Calculated properties

TM predicts that BeSe [P42/mnm] has a ΔEf of -0.7 eV atom⁻¹. LDA predicts that NiRhAl2 [R3m] has a ΔEf of -0.3 eV atom⁻¹. LDA predicts that Pb2SeTe [C2/m] has a ΔEf of -0.4 eV atom⁻¹. r2SCAN gives HfZrB2 [Amm2] a ΔEf of -0.8 eV atom⁻¹. HSE06 gives LaYPt2 [Amm2] a ΔEf of -1.3 eV atom⁻¹. HSE06 gives SrCaNBr [R-3m] a ΔEf of -1.4 eV atom⁻¹. WC gives MgPd3Cu2 [P-3m1] (remark: doubtful: it includes the strain energy of another functional's geometry) a ΔEf of -0.4 eV atom⁻¹. r2SCAN predicts that V2CuC [R3m] has a ΔEf of -0.3 eV atom⁻¹. r2SCAN+D4+SOC gives KLiF2 [R-3m] a ΔEf of -2.8 eV atom⁻¹. rev-vdW-DF2 predicts that Hf2RuN3 [Immm] (remark: doubtful: it includes the strain energy of another functional's geometry) has a ΔEf of -1.2 eV atom⁻¹. r2SCAN predicts that CoPt2Cu [Pmmm] has a ΔEf of -0.2 eV atom⁻¹. r2SCAN gives In6P3Sb2As [C2/m] a ΔEf of -0.1 eV atom⁻¹.